- Zn4S2SeTe in P3m1: HSE06 computed minimum direct band gap 1.235 eV, mh* (harmonic average over directions) 0.318 m0